When breakdown of Al(CH₃)Cl already adsorbed on ruthenium (0001) into AlCl* and CH₃* is calculated with rev-vdW-DF2 (remark: this method missed its lab check; no saddle was found on the path), the maximum energy along the proposed reaction path, relative to the adsorbed reactant is 0.23 eV.
When the reaction MoOCl4* → MoOCl3* + Cl* on Mo(110) precovered with 5.3 NH per nm² (1.12 nm² cell) is calculated with rev-vdW-DF2 (remark: this method missed its lab check on clean surfaces' barriers; the layer rearranges into a higher form than its reference, and a lower one may exist; a pose with a barely broken bond is lower; an adsorbed state may be short-lived; it may split as it lands; no saddle, as the path falls straight to the products; the top lies below the separated reactants or products), the maximum energy along the proposed reaction path, relative to the adsorbed reactant is -0.01 eV.